Simulation summary

Q: What does DFT (PBEsol) give for Y2Pt3Si (space group R-3m) (remark: without LO-TO splitting)?
A: The highest zone-center phonon is 284 cm-1.

Task: estimate the rVV10 result for HfSeTe (space group P3m1) (under biaxial strain of +1% in the (0001) plane).
Answer: lowest optical phonon at the zone centre (negative if imaginary) 76.53 cm⁻¹

Q: What does HSE12s give for lithium niobate-type zinc metagermanate (strained +3.6% in shear between [1-100] and [11-20])?
A: The calculated smallest direct gap is 4.121 eV.

Task: estimate the r2SCAN meta-GGA result for LiAlSe2O8 (space group C2/m).
Answer: density 3.827 g/cm³, mean distance to the nearest neighbour 1.683 Å, lattice constant a 8.010 Å, lattice constant b 5.315 Å, lattice constant c 6.525 Å and β of the conventional cell 92.52 °

Q: What does PET-OMat-S (machine-learned potential) give for Cu2HgPbS4 (space group I-42m)?
A: The formation energy is -0.21 eV/atom.

Q: What does r2SCAN+D4 give for ordered Sr0.75Ca0.25O (space group Pm-3m)?
A: The highest zone-centre vibration of the computed cell is 350.2 cm⁻¹ and the energy of mixing from SrO and CaO in the Fm-3m structure is 38.22 meV/atom.

Task: estimate the DFT (PBEsol) result for Fe3Cd (space group Cmmm) (remark: doubtful: the cells may differ in a second way, such as a distortion that only some of them made, so their differences needn't come from the stated change).
Answer: density 8.822 g/cm³, mean distance to the nearest neighbour 2.508 Å and mean distance from Cd to its 12 nearest neighbours 2.807 Å

Q: What does DFT (PBEsol) give for ordered Cs0.8K0.2H (space group R-3m)?
A: The elastic Debye temperature is 163.3 K.

Q: What does PET-MAD-S 1.6 (machine-learned potential) give for TiSiC2 (space group P-4m2)?
A: The shear modulus (Hill average) is 81.06 GPa, the Young's modulus (Hill average) is 212.8 GPa, the elastic constant C11 is 356.7 GPa, the elastic constant C12 is 71.13 GPa, the elastic constant C13 is 142.3 GPa and the elastic constant C33 is 275.6 GPa.

Task: estimate the DFT (PBEsol) result for ScPb2NbO6 (space group Amm2) (remark: without LO-TO splitting).
Answer: highest zone-center phonon 733 cm-1

Task: estimate the r2SCAN meta-GGA result for In3Ga2Al2N7 (space group I-4m2).
Answer: electron effective mass 0.15 m_e

Task: estimate the CAM-B3LYP result for CuPN2 (space group I-42d) (-1.6% biaxial strain in the (110) plane).
Answer: calculated smallest direct gap 6.933 eV

Task: estimate the r2SCAN meta-GGA result for TaNiGa (space group I4mm).
Answer: formation energy -0.30 eV/atom

Q: What does r2SCAN meta-GGA give for ScNiF6 (space group R-3) (external pressure of 1.5 GPa) (remark: without LO-TO splitting)?
A: The highest zone-center phonon is 616 cm-1.

Q: What does SevenNet-l3i5 (machine-learned potential) give for CoBiS (space group Pmn2_1)?
A: The lowest optical phonon at the zone centre (negative if imaginary) is 59.98 cm⁻¹.

Task: estimate the r2SCAN meta-GGA result for Ir4Ga3Ge (space group P4/mmm) (remark: without LO-TO splitting).
Answer: highest zone-center phonon 237 cm-1